Computed values

rhombohedral La2(N2)(CN2) (R-3m, rhombohedral)
functional: an independent-particle absorption spectrum (r2SCAN+rVV10, shifted to HSE06's gap)
birefringence (λ = 589 nm): 0.011
index of refraction n for 589 nm light: 2.61
theoretical absorption onset relative to the band gap: 0.73 eV